DFT results

| formula | symmetry | case | functional | ΔE_ads(H₂O) at the r²SCAN level [eV] | ΔE_ads(NH₃) at the r²SCAN level [eV] | r2SCAN adsorption energy difference (H₂O minus NH₃) [eV] |
|---|---|---|---|---|---|---|
| (010)-oriented Ir₄MgNiZn₂ surface | Pmm2 | slab: large | DFT-r2SCAN | -0.31 | -0.84 | 0.53 |